With HSE, we obtain for tetragonal Rb2PdBr4Cl2 (101) (No. 139) (thickness t = 17.6 Å) a nearest-neighbor distance averaged over all atoms of 2.654 Å, a geometric slab thickness excluding atomic radii of 15.06 Å and a shortest interatomic distance of 2.316 Å.

With r²SCAN, we obtain for a potassium atom occupying a sodium lattice site in cubic NaBi2 (No. 227) (with 12.5% potassium) (remark: doubtful) a mean density of states in a window of roughly ±0.4 eV centred on E_F of 0.263 states/eV per atom.

With r²SCAN, we obtain for triclinic CrAu8Ag2 (001) (No. 2) (thickness t = 7.6 Å) (remark: not the ground state) a magnetic moment per atom of 0.39 μB per atom.

Calculations on neutral antisite gallium on the indium sublattice in monoclinic InGaSe3 (No. 9) (30-atom supercell, elemental reference states) with HSE yield a formation energy of -0.10 eV.

Calculations on monoclinic Pt2Ni5Ga2 (110) (No. 12) (thickness t = 6.8 Å) with GGA-PBEsol yield a vacuum work function of 5.00 eV.

Calculations on an aluminum atom occupying an antimony lattice site in tetradymite-type Sb2SeTe2 (site fraction 1/14) with r2SCAN+SOC (remark: doubtful: it includes the strain energy of another functional's geometry) yield a ΔE_sub of -1.06 eV.

With HSEsol, we obtain for orthorhombic Sr2HgAsSb (110) (No. 36) (thickness t = 8.8 Å) an electron affinity (EA) of 2.12 eV.

Calculations on tetragonal ScTiTaO6 (100) (No. 102) (thickness t = 7.1 Å) with HSE yield an E_vac − E_VBM of 8.89 eV.

With OFR2, we obtain for a neutral titanium vacancy defect (next to 3 C and 3 N) in rhombohedral Ti8C4N3O (No. 166) (32-atom supercell) a mean density of states in a window of roughly ±0.4 eV centred on E_F of 0.289 states/eV per atom.

Calculations on an ultrathin sheet of rhombohedral NiSeS (No. 166) (1L nanosheet) with HSE06+D3(BJ) (remark: doubtful: it includes the strain energy of another functional's geometry) yield a formation enthalpy of -0.25 eV atom⁻¹.

Calculations on cubic Hf2MnRh (No. 225) with PBEsol+DMFT yield a largest lasting magnetic moment of any d shell in the paramagnetic regime of 0.118 μB, a max. d-shell μ_inst of 1.788 μB and a quasiparticle mass enhancement factor m*/m_b of 1.189.

With r²SCAN, we obtain for tetragonal MgRh3In2 (No. 123) a theoretical E_g of 0.00 eV.

With rVV10, we obtain for an ultrathin sheet of trigonal Li2UBr6 (No. 163) (1L nanosheet) (remark: not the ground state) a nearest-neighbor distance averaged over all atoms of 2.775 Å, a vertical distance between the top and bottom atoms of 3.170 Å and a length of lattice vector a of 6.869 Å.

With r²SCAN, we obtain for monoclinic Sc2CuGe2 (010) (No. 12) (thickness t = 4.0 Å) a nearest-neighbor distance averaged over all atoms of 2.563 Å, a geometric slab thickness excluding atomic radii of 2.726 Å and a shortest interatomic distance of 2.426 Å.

Calculations on tetragonal Rb2CdSnTe4 (100) (No. 121) (thickness t = 13.1 Å) with r²SCAN yield a surface energy σ of 0.20 J/m^2.

With vdW-DF2, we obtain for orthorhombic Sc3CAs (100) (No. 63) (thickness t = 7.1 Å) a mean density of states in a window of roughly ±0.2 eV centred on E_F of 0.948 states/eV per atom.